Computed values

compound  space group  functional  result
AgBa2GaSe5  Cmc2_1  r2SCAN+rVV10  avg. Bader vol. (Ag) 21.0 Å³; avg. Bader vol. (Ba) 26.8 Å³; avg. Bader vol. (Ga) 14.5 Å³; avg. Bader vol. (Se) 32.1 Å³
C12H15N3S  P-1  r2SCAN+rVV10  occupation n_3p per S atom 4.4; mean energy of the filled sulfur 3p states measured from the valence band edge -1.27 eV